Calculated properties

formula, system, functional, remark, result
"freestanding ZrO2 membrane with (001) faces and 4 cation layers, derived from the tetragonal P42/nmc polymorph", "indexed on a 3.6 × 3.6 × 5.2 Å cell, with 2 × (O replaced by 2 F) on each face per 26 Å² cell", HSE06 on r²SCAN+rVV10 geometries, "not checked against measurements; the film left that phase as it relaxed, and what it became depends on the search", "area-normalized excess energy ΔE/2A (average of both faces, relative to the crystal and free HF and H2O at 0 K) -1.325 J/m²; relative energy (references: monoclinic P21/c bulk, free HF and free H2O, 0 K) -439.1 meV per cation; formation energy of the F-substituted slab from the clean slab and HF with loss of H2O, per O replaced by 2 F (negative if favourable) -2.084 eV; size of the vacuum-level shift from one face to the other 0.00 eV"
"freestanding HfO2 membrane with (112) faces and 10 cation layers, derived from the tetragonal P42/nmc polymorph", "indexed on a 3.6 × 3.6 × 5.2 Å cell, bare", r²SCAN on r²SCAN+rVV10 geometries, "not checked against measurements; the film left that phase as it relaxed, and what it became depends on the search", "surface excess energy per unit area relative to the parent crystal, averaged over both sides 1.456 J/m²; excess energy over the monoclinic bulk crystal (space group P21/c) 477.9 meV per cation; size of the vacuum-level shift from one face to the other 0.01 eV"
"substrate-free Hf0.5Zr0.5O2 film with a thickness of 12 cation layers, cut parallel to the (101) plane of the polar Pca21 crystal", "polar axis c, Hf and Zr in alternate planes, bare", PBEsol on r²SCAN+rVV10 geometries, not checked against measurements; includes the effect of the field from its faces' net charge; it may have no barrier to the lower form; only metastable, "surface excess energy per unit area relative to the parent crystal, averaged over both sides 1.946 J/m²; excess energy over the monoclinic bulk crystal (space group P21/c) 427.7 meV per cation"